According to r2SCAN on HSE06 geometries, Al on B's site next to B on N's site in h-BN (P63/mmc) (at the measured lattice, charge +1, spin 1/2, about Cs symmetry, nucleus: N with 3 B at 1.40 to 1.46 Å, 2.71 Å from the atom with the most spin, mean of 2 alike) has a ¹⁴N NQCC of 0.56 MHz and a spin density integrated over the atom's Voronoi cell of 0.041 electrons.

At the r2SCAN level, the point defect N_i in Ta2C (P-3m1, No. 164) (most stable position, N coordination: 6 Ta + 2 C, N precursor: NH3, by-product: H2) (remark: not checked against measurements) shows a dissolution energy neglecting zero-point vibrations of -0.18 eV and a solution energy E_sol including zero-point energy of -0.59 eV.

According to HSE06, a Ge dangling bond (backed by two Si and one Ge) with N in place of the Ge near the interface of SiO2 on relaxed Si0.25Ge0.75(001) (distance from interface 1 into the Si0.25Ge0.75: 0.9 Å) (remark: one site in one model) has an integrated spin density in charge state -1 of 1 μ_B, a d(N–Si), shortest bond of the N atom, q = -1 of 1.666 Å, an atomic charge of N in the intrinsic atomic orbital basis, charge state -1 of -1.09 e and a largest atomic Hirshfeld spin population, on Ge, charge state -1 of 0.37 μ_B.

According to r2SCAN molecular dynamics, the recoil ejection of H from the surface of H-terminated Si(111) (one H per surface Si) after addition of 3.5 HCl per nm² (single trajectory, H bonded to 1 surface Si atom and 0.20 Å lower than the highest atom, given 4.468 eV of kinetic energy along the outward normal, 1.15 nm² supercell, T = 0 K) has a net upward shift of the hydrogen atom 1.88 fs into the trajectory of 0.54 Å, a net upward shift of the hydrogen atom 4.04 fs into the trajectory of 1.06 Å, a net upward shift of the hydrogen atom 6.77 fs into the trajectory of 1.56 Å, a net upward shift of the hydrogen atom 10.32 fs into the trajectory of 2.01 Å and a net upward shift of the hydrogen atom 16.21 fs into the trajectory of 2.53 Å.

At the RPBE//r2SCAN+rVV10 level, the etch step *RuO3 + *Cl → RuO3Cl(g) (the Ru is an adatom, and takes Cl from the terrace) on Ru(10-10) whose terrace holds 1.1 Cl atoms per nm² (0.92 nm^2 surface supercell) (remark: not checked against measurements; its electronic state is in doubt; r2SCAN+rVV10's magnetism here may be an artefact; the saddle may be that of another motion) shows an energy barrier of 0.49 eV and an energy barrier of the back reaction from the adsorbed products of 0.23 eV.

According to r2SCAN, Sr on La's site next to interstitial H in hexagonal La2O3 (P-3m1) (charge 0) has a Q_La (Bader, single atom at r = 3.8 Å from the defect centre) of 2.08 e, a Q_La (Bader, single atom at r = 4.6 Å from the defect centre) of 2.09 e and a Q_O (Bader, single atom at r = 5.5 Å from the defect centre) of -1.36 e.

According to HISS, Ba on Hf's site next to interstitial H in monoclinic HfO2 (P21/c) (net spin 1 μB at charge 0 and 0 μB at charge -1, in a metastable form at charge -1) (remark: one charge is never the lowest (negative U); the host also self-traps holes; such barriers missed their lab check, and real ones can be far lower) has an E_b (Marcus), hole capture, q = -1 of 0.01 eV.

At the HSE06 at r2SCAN's lattice level, As on Ga's site next to interstitial H in zinc-blende GaAs (F-43m) (charge -1, C3v symmetry, local vibrational mode: the 2nd highest of 2, a bend or wag of H across its bond to As, 2-fold degenerate) shows a harmonic frequency calculated in the 64-atom host supercell with one k-point of 772 cm⁻¹.

At the harmonic transition-state theory on optB88-vdW//rev-vdW-DF2 level, the SiH2I2* → SiHI2* + H* step on PtSi(011) with Si termination, axes b < a < c, and 17.7 Pt per nm² preadsorbed (cell cross-section 1.58 nm^2) (remark: the same calculation in rev-vdW-DF2 missed its lab check on clean surfaces' barriers; the saddle is mainly another motion than the bond's breaking) shows a log10 γ at 300 °C, γ = reaction probability per gas-surface collision of 0.0.

According to r2SCAN, the tetragonal (P42/nmc) phase of Hf0.5Zr0.5O2 doped with Ba on 3.12% of cation sites, with 1.56% of the O sites vacant for charge compensation (on a (001) polar-phase template at 0% epitaxial strain, in its own energetically favored orientation, one Zr16Hf15BaO63 quasirandom configuration) (remark: the same calculation in r2SCAN+rVV10 missed its lab check; the tetragonal cell is distorted, and is tetragonal only on average) has a total energy relative to the ferroelectric orthorhombic (Pca2_1) film of 59.0 meV per formula unit.

At the r2SCAN with HSE06 band edges level, the point defect K_Ga in Ga3AlP4 (P-43m, No. 215) (chemically ordered alloy, growth conditions giving the lowest formation energy, Δμ(K) = -0.84 eV, Δμ(Ga) = -0.66 eV with respect to elemental K and Ga) (remark: not converged with the cell's size; not checked against measurements) shows a defect formation energy ΔH_D,q (q = +2, E_F = E_V) of 4.48 eV, a defect formation energy ΔH_D,q (q = +1, E_F = E_V) of 4.13 eV, a defect formation energy ΔH_D,q (q = 0, E_F = E_V) of 4.46 eV, a defect formation energy ΔH_D,q (q = -1, E_F = E_V) of 5.32 eV, a defect formation energy ΔH_D,q (q = -2, E_F = E_V) of 6.61 eV and a formation energy with the Fermi level at midgap of 4.18 eV.

At the RPBE level, W substituting for Al at the coincidence interface of RuAl(110) with Ti-terminated TiN(111) (one solute atom per 1.64 nm², matched at 13:21 surface cells, rotated by 11.3°, TiN strained by 1.7% and -1.2%) (remark: the same calculation in r2SCAN missed its lab check; an idealized interface, with no sites tried inside the TiN; the conductor would break within itself first) shows a change in Griffith work of interfacial separation per solute atom (Rice-Wang, negative if embrittling), solute on the RuAl fracture surface of -0.20 eV.